Calculated properties

Within r2SCAN+rVV10, adsorbate-free amorphous Al$_{2}$O$_{3}$ (lateral cell area of 1.11 nm²) (remark: one patch of a glass that a learned potential made) is found to have an E$_{VBM}$ − E$_{vac}$ of the slab of -7.20 eV and a vacuum-aligned CBM energy of the slab of -2.87 eV.
Within r2SCAN+rVV10, a surface Al atom (bonded to 6 Ni and 4 Al, and to Co of the adsorbate; level with the adsorbate-free surface's top heavy atom) beside intact adsorbed Co(CO)3(NO) on clean NiAl(110) surface (adsorbed at a surface density of 1.08 × 10¹⁴ per cm²) is found to have a minimum Al–Ni bond length of 2.42 Å, a d$_{max}$(Al–Ni) of 2.58 Å, a minimum bond distance r$_{min}$(Al–Al) of 2.88 Å, a longest Al–Al bond of 2.95 Å and an Al–Co bond length to the adsorbate of 2.56 Å.
amorphous indium gallium oxide (1:5 In:Ga) with one O replaced by N (charge -1, as a nitride ion, with N bonded to Ga at 1.78 Å, Ga at 1.86 Å, In at 2.07 Å) was studied in r2SCAN (remark: a learned potential made the glass), where its wavenumber of the highest harmonic normal mode of the defect in a frozen host equals 889 cm^-1 and its AIM charge q(N) of that atom equals -1.59 e.
Within harmonic transition-state theory on rev-vdW-DF2, the reaction Al(acac)(CH3)* → Al(acac)* + CH3* on Mo(110) (acac: acetylacetonate) (remark: this method missed its lab check on barriers) is found to have a log10 k$_{f}$(200 °C) in s⁻¹ of 2.0, a log10 k$_{f}$(300 °C) in s⁻¹ of 3.8, a log10 k$_{f}$(400 °C) in s⁻¹ of 5.0 and a log10 of the reverse reaction rate per site in s⁻¹ at unit coverages and 300 °C of 4.9.
Within HSE06 (partly with r2SCAN force constants) + T-matrix and Boltzmann transport, Sb$_{\mathrm{In}}$ in cubic indium(III) phosphide in F$\bar{4}$3m, No. 216 (q = +1, S = 1/2, n$_{def}$ = 1 × 10²⁰ cm⁻³, no scattering by free electrons or holes) (remark: the same calculation in r2SCAN missed its lab check on dopants that give free carriers; the defect's scattering is probably a little low; leaves out scattering by the defect's spin or reorientation; from a small supercell, whose images affect the defect strongly) is found to have a lattice thermal conductivity at 300 K with defect scattering from force-constant changes only of 22.2 W/m-K.
Within HSE06, Si on N's site next to a vacancy of N in beta-Si3N4 in P63/m (charge -1, spin 1/2, on the N site with 3 Si at a mean 1.74 Å and the N site with 3 Si at a mean 1.74 Å, about C1 symmetry, nucleus: Si with 3 N at 1.75 to 1.77 Å, with the most spin) (remark: this charge is never the stable one) is found to have a net spin within the atom's Voronoi cell of 0.380 electrons, an integrated s spin density inside the atomic PAW sphere of 0.080 electrons, a p-projected spin magnetization within the atom's PAW sphere of 0.116 electrons and an integrated d spin density inside the atomic PAW sphere of 0.005 electrons.
Within r2SCAN + a Boltzmann size-effect model, Be$_{2}$Ta$_{3}$ in P4/mbm, No. 127 (J ∥ [001] on (110), single crystal, Fuchs-Sondheimer-type diffuse surfaces with p = 0) (remark: not checked against measurements; its bulk resistivity comes from a calculation that missed its lab check; the phonons aren't converged) is found to have an electrical resistivity at T = 295 K for a square cross-section interconnect line with 5 nm width of 31.1 μΩ-cm, an electrical resistivity at T = 295 K for a square cross-section interconnect line with 10 nm width of 26.1 μΩ-cm and an electrical resistivity at T = 295 K for a square cross-section interconnect line with 20 nm width of 23.6 μΩ-cm.
Within PBEsol, Sc$_{\mathrm{Zn}}$ in ZnInGaO$_{4}$ (indium gallium zinc oxide) in R3m, No. 160 (ordered structure, +1 charge state) is found to have a minimum principal value of the onsite force-constant tensor Φ$_{ii}$ of the scandium atom of 18.3 eV/Å², an on-site force constant of Sc along the intermediate principal axis of 19.1 eV/Å² and a maximum principal value of the onsite force-constant tensor Φ$_{ii}$ of the scandium atom of 19.2 eV/Å².
MeSH adsorbed on bare Ir(111) (not dissociated, surface concentration 0.98E14 cm-2) was studied in vdW-DF2, where its shortest bond from adsorbate S to surface Ir equals 2.42 Å.
the product complex of the gas-phase reaction Hf(N(CH3)2)3Cp + HOSiH2OSiH2OH → Hf(OSiH2OSiH2OH)(N(CH3)2)3 + CpH (singlet; second reactant: a molecular model of a pair of neighbouring silanols; surface modeled: silica) was studied in PBE0-D3(BJ)//ωB97X-D3(BJ) (remark: not checked against measurements), where its enthalpy change from the free reactants at 298 K equals -75.3 kJ mol⁻¹.
The ligand transfer F* + CCl4 → Cl* + CFCl3, which hands Cl to a top Ga atom (originally bonded to 3 F and 2 O) on F-terminated β-Ga$_{2}$O$_{3}$(010) (11.6 F/nm²) (lateral cell area of 1.37 nm²) was studied in r2SCAN+rVV10 (remark: the ligand ends on another atom; the surface is metastable, as it has a lower form), where its Cl-Ga distance in the product between the atoms that were meant to bond equals 3.56 Å.
Within r2SCAN ΔSCF, a Zn atom (with a share of the trapped electrons; neighbours O at 1.99, 2.02 and 2.29 Å; nearest metal Ga at 2.51 Å; 1.57 Å from the defect) at an O vacancy (charge 0; the missing O was bonded to 2 Ga and 1 Zn; nearest metals Zn at 1.6 Å, Ga at 1.6 Å, Ga at 2.7 Å, Zn at 3.7 Å and Ga at 3.7 Å) in amorphous oxide of Ga and Zn in the atomic ratio 1:1 (remark: not checked against measurements; a learned potential made the glass) is found to have a Zn 2p core-level binding energy shift relative to the Zn average in the defect-free film of -0.01 eV.